Computed values

PBEsol predicts that the band of the antisymmetric Hf-O stretch of OH bonded to two Hf (mixed with the bend of OH bonded to two Hf; the higher in wavenumber of 2 such; one mode per cell) at the reacting site before the step O-HfCl3* + H2O → O-HfCl2(OH)* + HCl (earlier: HfCl4 binds at O-H and loses Cl as HCl) on amorphous HfO2 with a surface OH density of 6.7 nm⁻² (1.2 nm² cell) (remark: not checked against measurements; one small patch, and a learned potential made the glass; less sure, as it couples to atoms that were held) has an IR intensity per cell with the field normal to the surface of 21 km/mol.

r²SCAN+rVV10 gives the band of the symmetric C-H stretch of CH3 bonded to C (2 modes per cell) at the reacting site after the step O-SiMe3* + AlMe2(OiPr) → O-AlMe(OiPr)* + SiMe4 (earlier: SiMe3(NMe2) binds at O-H and loses NMe2 as HNMe2) on SiO2(101) (α-cristobalite, 4.9 single silanols/nm²) (1.6 nm² cell) (remark: not checked against measurements; the product may have lower forms) an IR intensity per cell with the field normal to the surface of 8.5 km/mol.